Simulation summary

According to MACE-MPA-0 (machine-learned potential), the (010) surface of IrRhAl4 (C2/m) (3.6 Å film) has a surface energy per unit area of 1.63 J m⁻².
At the PET-MAD-S 1.6 (machine-learned potential) level, a (100)-oriented TiAl6 surface (C2/m, no. 12) (4.7 Å film) shows a surface energy per unit area of 1.02 J m⁻².